First-principles data

amorphous-phase InGaZnO$_{4}$, O atom (neighbours Ga at 1.81 Å (which has 4 O), Zn at 1.96 Å (4 O), In at 2.00 Å (4 O); 2.56 Å from the defect) at an O vacancy (charge +2; the missing O was bonded to 2 In and 1 Zn; nearest metals In at 2.0 Å, In at 2.1 Å, Zn at 2.8 Å, Zn at 3.5 Å and Ga at 3.6 Å); LAK ΔSCF on r²SCAN geometries (remark: not checked against measurements; a learned potential made the glass; includes a lasting rearrangement of the glass; without the cell's charged background, about 0.2 eV higher per unit of positive charge); O 1s binding energy relative to the average for oxygen in the defect-free film 0.33 eV
hydroxylated α-cristobalite SiO$_{2}$(101) (single silanols, 4.9 OH/nm²), O atom (in C2H6O2Si; bonded to C and Si; accepting an H bond from O; one of 2 alike) of the adsorbed product of the step O-Si(nPr)(OMe)2* + H → O-Si(OMe)2* + C3H8 (earlier: Si(nPr)(OMe)3 binds at O-H and loses OMe as MeOH), surface coverage 0.61 nm⁻²; HSE06 ΔSCF on r²SCAN+rVV10 geometries (remark: not checked against measurements; the product may have lower forms); core-level O 1s binding-energy shift (relative to O bonded to C and Si in gaseous Si(nPr)(OMe)3) 0.64 eV
wurtzite zinc(II) oxide, ($\mathrm{Zn_{i}}$ + $\mathrm{S_{O}}$) complex, charge +2, atom: O with 5 Zn at 2.01 to 2.13 Å, 2.0 Å from the defect; PBEsol ΔSCF on r²SCAN geometries (remark: such values missed their lab check); E$_{B}$(O 1s) − E$_{B}$(O 1s, perfect crystal) 1.10 eV